gaseous Si(NMe2)4⁺, doublet, cation of: tetrakis(dimethylamino)silane; ωB97X-D3(BJ); E_ZPE 9.095 eV
gaseous Sc(vinyl)Cl2⁻, doublet, rearranged, anion of: dichloro(vinyl)scandium; ωB97X-D3(BJ); E_ZPE 1.145 eV; minimum harmonic frequency ω_min 31 1/cm; maximum harmonic vibrational wavenumber 3122 1/cm
gaseous AlHF2⁺, doublet, cation of: difluorohydridoaluminium; ωB97X-D3(BJ); E_ZPE 0.211 eV
gaseous TiCl2Br⁺, singlet, cation of: bromodichlorotitanium; ωB97X-D3(BJ); E_ZPE 0.116 eV
gaseous MgCpH, name: (cyclopentadienyl)hydridomagnesium; ωB97X-D3(BJ); E_ZPE 2.436 eV
gaseous GaMe3(PMe3)⁺, doublet, cation of: trimethyl(trimethylphosphine)gallium; ωB97X-D3(BJ); E_ZPE 6.015 eV
gaseous Si(OEt), name: ethoxosilicon; ωB97X-D3(BJ); E_ZPE 1.930 eV
gaseous RuOF2⁺, quartet, cation of: difluorooxoruthenium; ωB97X-D3(BJ) (remark: a ground state's spin is unsure); E_ZPE 0.201 eV
gaseous CHFCl, name: chlorofluoromethyl radical; ωB97X-D3(BJ); E_ZPE 0.478 eV
gaseous WO2(OiPr)2⁺, doublet, cation of: diisopropoxodioxotungsten; ωB97X-D3(BJ); E_ZPE 5.540 eV
gaseous Mo(NH2), name: amidomolybdenum; ωB97X-D3(BJ) (remark: a structure keeps a stray imaginary mode); E_ZPE 0.621 eV
gaseous Rh(thd)(CO), name: carbonyl(2,2,6,6-tetramethyl-3,5-heptanedionato)rhodium; ωB97X-D3(BJ); E_ZPE 7.988 eV
gaseous ZrI⁻, triplet, anion of: zirconium monoiodide; ωB97X-D3(BJ); E_ZPE 0.011 eV; harmonic frequency ωe 181 1/cm
gaseous As(O)H, name: hydridooxoarsenic; ωB97X-D3(BJ); E_ZPE 0.245 eV
gaseous AlI⁻, doublet, anion of: aluminium monoiodide; ωB97X-D3(BJ); E_ZPE 0.015 eV; harmonic frequency ωe 244 1/cm
gaseous SiMe3(StBu)⁻, doublet, in loosely held pieces, anion of: (tert-butanethiolato)trimethylsilane; ωB97X-D3(BJ); E_ZPE 6.271 eV